DFT results

We ran DFT-HSE06 on Sm2Be2GeO7 (P-421m) (remark: 4f levels left out) and found that its calculated minimum vertical gap between the valence and conduction bands is 6.37 eV and its calculated band gap including spin-orbit coupling is 6.34 eV.